First-principles data

Formula & Symmetry & System & Method & Result \\
\hline
Ca3Ga2N4 & C2/c & interstitial Ga, in the growth that favours it most & r²SCAN with HSE06 band edges & defect formation energy at mid-gap 4.30 eV \\
MgWRu2 & Fm-3m & (100) surface, ending in half a plane of Ru over MgW & DFT-r2SCAN & surface energy per unit area 3.03 J/m2 \\